Computed values

HfZrGa2 [Amm2] | DFT-r2SCAN | electrons per atom (filled shells, Ga 4p): 2.4 | band centre from the Fermi level (filled shells, Ga 4p): -2.58 eV
Na2BaTa2O7 [I4/mmm] | DFT-HSE06 | theoretical band gap: 3.56 eV
Ba3OsN3 [P63/m] | DFT-r2SCAN | field gradient Vzz (Ba): 13.4 ×10²¹ V/m² | field gradient's asymmetry (Ba): 0.20 | quadrupole coupling size (Ba): 76.2 MHz | highest NQR line (Ba): 38.4 MHz | field gradient Vzz (N): -1.16 ×10²¹ V/m² | field gradient's asymmetry (N): 0.41
Fe2NiIr [Cmmm] | DFT-r2SCAN | states at Fermi level with spin-orbit coupling: 0.62 per eV per atom | cohesive energy with spin-orbit coupling: 5.14 eV/atom
Hf3Nb3Al2 [Pmmm] | DFT-r2SCAN | permittivity at 633 nm (ε1): 1.4 | permittivity at 633 nm (ε2): 26
C10H11BrO2 [P21] | r2SCAN+rVV10 shifted to the HSE06 gap | refractive index at long wavelengths: 1.74 | electronic permittivity: 3.03 | refractive index at 589 nm: 1.78 | birefringence at long wavelengths: 0.249 | birefringence at 589 nm: 0.289 | Abbe number: 28
Fe4NiPt3 [C2/m] | DFT-HSE06 | theoretical band gap: 0.00 eV
Ba6AuN3 [P21/m] | DFT-HSE06 | theoretical band gap: 0.00 eV
C4H6Ag2Mo4N6O13 [P-1] | r2SCAN+rVV10 | hole mass (along [101]): 1.9 m_e
Ba2Au6GaSi2 [R-3m] | DFT-r2SCAN | states at Fermi level with spin-orbit coupling: 0.33 per eV per atom
LiInCr4O8 [F-43m] | r2SCAN+U | energy above hull: 0.0 meV/atom | density: 5.07 g/cm³
C8H20N6NiS2 [P-1] | r2SCAN+rVV10 | field gradient Vzz (Ni): -16.8 ×10²¹ V/m² | field gradient's asymmetry (Ni): 0.83 | quadrupole coupling size (Ni): 66.0 MHz | highest NQR line (Ni): 36.6 MHz | field gradient Vzz (S): 18.6 ×10²¹ V/m² | field gradient's asymmetry (S): 0.35